C₈Hf₃NbTa₄ (space group P2/m, #10), neutral missing carbon atom (V_C) (next to 3 Hf and 3 Ta), 32-atom cell, from the pure elements by DFT (PBEsol) -> defect formation enthalpy ΔH_f 1.2 eV
Al₂InIr₃ (space group P4/mmm, #123) by MS1 -> calculated band gap 0.0 eV
Al₄Cr₃ (space group I4/mmm, #139) by rMS-RPBEl -> density of states N(E) averaged over approximately E_F ± 0.4 eV 0.413 states/eV per atom, spin polarisation near the Fermi level -18.01 %, largest atomic spin magnetic moment 2.103 Bohr magnetons
Fe₅Mn₂ (100) surface (space group P1̄, #2), 8.7 Å film by hybrid DFT (HSE06) -> density of states N(E) averaged over approximately E_F ± 0.2 eV 0.274 states/eV per atom, spin polarisation near the Fermi level -8.24 %, largest atomic spin magnetic moment 4.239 Bohr magnetons
Cs₂F₆KTi (space group Fm3̄m, #225) by hybrid DFT (HSE06) -> largest atomic spin magnetic moment 0.786 Bohr magnetons
AgCu (001) surface (space group P4/nmm, #129), 14.0 Å film by r2SCAN+D3(BJ) (remark: doubtful: it includes the strain energy of another functional's geometry) -> surface formation energy 1.4 J/m^2
Ge₄Hf₂Mo₃ (space group P2₁/c, #14), substitutional arsenic on the germanium site (As_Ge) (next to 1 Ge, 3 Hf and 5 Mo), 1 in 16 by vdW-DF3-opt1 (remark: doubtful: it includes the strain energy of another functional's geometry) -> energy of substitution 0.3 eV
Ba3Ru2BiO9 (space group P-3m1), neutral O vacancy (next to 2 Ru), 30-atom cell by DFT (PBEsol) -> density of states N(E) averaged over approximately E_F ± 0.4 eV 0.604 states/eV per atom
zircon scandium vanadate, substitutional niobium on the vanadium site (Nb_V), 1 in 6 by hybrid DFT (HSE06) (remark: doubtful: it includes the strain energy of another functional's geometry) -> energy of substitution -0.1 eV
BCaNRu (space group P4/nmm, #129) by DFT-LDA -> density of states N(E) averaged over approximately E_F ± 0.4 eV 0.534 states/eV per atom
GeIrMnTi (110) surface (space group F4̄3m, #216), 10.5 Å film by DFT (PBEsol) -> largest atomic spin magnetic moment 2.817 Bohr magnetons
TlV₅ (space group Cmmm, #65) by DFT (r2SCAN) -> density of states N(E) averaged over approximately E_F ± 0.4 eV 0.834 states/eV per atom
AlGa₃P₄ (space group P1̄, #2), neutral missing gallium atom (V_Ga) (site 3 of 3), 32-atom cell by DFT-LDA (remark: doubtful: the moment doesn't fit the electron count, so bands are partly filled on this k-mesh) -> total spin magnetic moment of the cell 0.599 Bohr magnetons, largest atomic spin magnetic moment 0.157 Bohr magnetons
KO₈S₂V (space group R3̄, #148), neutral interstitial oxygen (Oᵢ), 36-atom cell by DFT (PBEsol) -> total spin magnetic moment of the cell 4 Bohr magnetons, largest atomic spin magnetic moment 1.345 Bohr magnetons
AuOCl (gold oxychloride) (space group R3̄, #148), neutral missing oxygen atom (V_O), 36-atom cell by hybrid DFT (HSE06) -> average outward breathing displacement of the defect's nearest neighbours -0.103 Å, maximum change in position of a host atom 1.007 Å
Ga₂Ni₃Sc (101̄0) surface (space group P6₃/mmc, #194), 10.5 Å film by MACE-MPA-0 (machine-learned potential) -> surface formation energy 1.7 J/m^2
Au₂CuPd₅ (space group I4/mmm, #139) by DFT (PBEsol) -> density of states N(E) averaged over approximately E_F ± 0.4 eV 1.093 states/eV per atom, isotropic shear modulus μ (Hill approximation) 58.28 GPa, Hill-averaged Young's modulus 158.8 GPa, elastic constant C11 298.0 GPa, elastic constant C12 114.7 GPa, elastic constant C13 165.6 GPa
AlGa₅P₄Sb₂ (space group Pmm2, #25), substitutional tellurium on the antimony site (Te_Sb), 1 in 8 by DFT (r2SCAN) -> lattice constant a 4.012 Å, unit-cell parameter b 12.15 Å, length of lattice vector c 5.647 Å, avg. dopant–NN distance (4 neighbors) 2.687 Å, change in average atomic volume 0.169 %
AsGa₃P₂ (space group C2/m, #12), neutral interstitial phosphorus (Pᵢ), 36-atom cell by hybrid DFT (HSE06) -> calculated largest spacing between adjacent energy levels near the Fermi level 0.444 eV, calculated HOMO-LUMO gap 0.000 eV
A15 Ta3Au (space group Pm-3n), Lu substituting for Au, 1 in 8 by r2SCAN+SOC -> energy of substitution 1.6 eV
In4Al2P3As3 (space group P3m1), Pb substituting for Al (site 1 of 2), 1 in 8 by MACE-MPA-0 (machine-learned potential) -> energy of substitution 1.4 eV
AlMg₂Pt (space group P6₃/mmc, #194) by hybrid DFT (HSE06) -> calculated band gap 0.0 eV
PtS₅Sn₃Te₃ (space group Cm, #8) by r2SCAN+D3(BJ) -> density of states N(E) averaged over approximately E_F ± 0.4 eV 0.172 states/eV per atom
Au₂Nb (space group I4/mmm, #139) by rVV10+SOC (remark: without LO-TO splitting) -> highest Γ-point phonon frequency 189 1/cm
Cu₂GePd₆ (space group P6̄2m, #189) by DFT (r2SCAN) -> atomic volume 14 Å^3/atom
PtTa2S4Se2 (space group C2/m), sheet, 2 layers by rVV10 -> energy of cleavage 0.5 J/m^2
Cs3H2F (space group Immm) by DFT (PBEsol) -> atomic volume 29 Å^3/atom
RhCoCuAl3 (space group Amm2), (010) surface, 6.2 Å film by DFT-LDA -> electron work function 4.8 eV
Pt2AuTe3 (space group P-3m1), (0001) surface, 15.3 Å film by SOGGA -> electron work function 4.8 eV
1T-niobium disulfide, substitutional carbon on the sulfur site (C_S), 12.5% C by optB88-vdW -> density of states N(E) averaged over approximately E_F ± 0.4 eV 0.372 states/eV per atom
Co₆Ge₃MnV₂ (space group Immm, #71) by DFT (r2SCAN) -> Poisson's ratio (Hill) 0.294, v_L (polycrystal) 6.318 km/s, aggregate shear-wave velocity V_S 3.411 km/s, Θ_D (elastic) 499.2 K
ThS2 (space group Fm-3m), (111) surface, 11.4 Å film by hybrid DFT (HSE06) -> calculated band gap 3.5 eV